First-principles data

[DFT-PBEsol] Co6PtGe4 (space group P3m1), +3% biaxial strain in the (0001) plane, other dimensions held: mean distance to the closest neighbouring atom = 2.381 Å, shortest bond length from Co to its first coordination sphere = 2.329 Å, distance from cobalt to the furthest atom in its first coordination sphere = 2.927 Å
[DFT-r2SCAN] orthorhombic MnAl₆, -2.25% uniaxial deformation along [001], cell otherwise fixed: mean distance to the closest neighbouring atom = 2.465 Å, shortest bond length from Mn to its first coordination sphere = 2.404 Å, distance from manganese to the furthest atom in its first coordination sphere = 2.619 Å
[DFT-r2SCAN] Li2TiF6 (space group P42/mnm), +2.4% biaxial strain in the (100) plane, other dimensions held: mean distance to the closest neighbouring atom = 1.916 Å, shortest bond length from F to its first coordination sphere = 1.884 Å, distance from fluorine to the furthest atom in its first coordination sphere = 2.115 Å
[DFT-PBEsol] Hf₃TiFe₈ (space group R3m), (10-10) biaxial strain, ε_∥ = +1.5%, ε_⊥ = 0 (remark: doubtful): mean distance to the closest neighbouring atom = 2.557 Å, shortest bond length from Hf to its first coordination sphere = 2.813 Å, distance from hafnium to the furthest atom in its first coordination sphere = 3.030 Å
[DFT-PBEsol] Fe₃Pd₂Ni (space group Imma), (001) biaxial strain, ε_∥ = +1.6%, ε_⊥ = 0: mean distance to the closest neighbouring atom = 2.552 Å, shortest bond length from Fe to its first coordination sphere = 2.506 Å, distance from iron to the furthest atom in its first coordination sphere = 2.762 Å
[DFT-r2SCAN] TcPdO4 (space group P21/c), on the lattice of MnPdO4: mean distance to the closest neighbouring atom = 1.888 Å, average nearest-neighbor distance at the 6-coordinate Tc site = 1.903 Å
[r²SCAN+D3(BJ)] CuSnO₂ (space group C2/m), (010) biaxial strain, ε_∥ = -4.5%, ε_⊥ = 0: mean distance to the closest neighbouring atom = 1.982 Å, shortest bond length from O to its first coordination sphere = 1.916 Å, distance from oxygen to the furthest atom in its first coordination sphere = 1.916 Å
[r²SCAN+rVV10] GeSnSSe₃ (space group Cm), lattice fixed to that of TiSnSSe₃: mean distance to the closest neighbouring atom = 2.557 Å, average nearest-neighbor distance at the 6-coordinate Ge site = 2.550 Å
[DFT-r2SCAN] NbRu (space group Pm-3m), lattice fixed to that of VRu: mean distance to the closest neighbouring atom = 2.590 Å, average nearest-neighbor distance at the 8-coordinate Nb site = 2.590 Å
[DFT-r2SCAN] Ba₂La₂O₅ (space group P2₁/c), (001) biaxial strain, ε_∥ = +1.5%, ε_⊥ = 0: mean distance to the closest neighbouring atom = 2.429 Å, shortest bond length from La to its first coordination sphere = 2.267 Å, distance from lanthanum to the furthest atom in its first coordination sphere = 2.662 Å
[DFT-r2SCAN] Sc₅Ge₃ (space group P6₃/mcm), (0001) biaxial strain, ε_∥ = +3%, ε_⊥ = 0: mean distance to the closest neighbouring atom = 2.823 Å, shortest bond length from Ge to its first coordination sphere = 2.789 Å, distance from germanium to the furthest atom in its first coordination sphere = 3.455 Å
[r²SCAN+D3(BJ)] 1T-ZrTe2 (space group P-3m1), +2% uniaxial strain along [11-20], other dimensions held: mean distance to the closest neighbouring atom = 2.902 Å, shortest bond length from Te to its first coordination sphere = 2.902 Å, distance from tellurium to the furthest atom in its first coordination sphere = 2.915 Å
[DFT-r2SCAN] Cu2Al5 (space group I4/mmm), -2.25% biaxial strain in the (100) plane, other dimensions held: mean distance to the closest neighbouring atom = 2.600 Å, shortest bond length from Cu to its first coordination sphere = 2.504 Å, distance from copper to the furthest atom in its first coordination sphere = 2.787 Å
[DFT-r2SCAN] ScCo₃B₂ (space group P6/mmm), shear strain of +0.75% between the [11-20] and [0001] directions: mean distance to the closest neighbouring atom = 2.156 Å, shortest bond length from Co to its first coordination sphere = 2.022 Å, distance from cobalt to the furthest atom in its first coordination sphere = 2.035 Å
[DFT-r2SCAN] Mn4CuC2As (space group P-6m2), on the lattice of Mn4AuC2As: mean distance to the closest neighbouring atom = 2.174 Å, average nearest-neighbor distance at the 12-coordinate Cu site = 2.835 Å
[r²SCAN+D3(BJ)] antimony selenoiodide (space group Pnma), (001) biaxial strain, ε_∥ = +2.25%, ε_⊥ = 0: mean distance to the closest neighbouring atom = 2.789 Å, shortest bond length from Se to its first coordination sphere = 2.612 Å, distance from selenium to the furthest atom in its first coordination sphere = 2.830 Å